DFT results

Q: What does r2SCAN give for Nb6AlSn [Pm-3, cubic] (remark: doubtful: the cell and its end members may not have kept one structure)?
A: The enthalpy of mixing ΔH_mix from the Pm-3n end members Nb3Al and Nb3Sn is 2.021 meV/atom.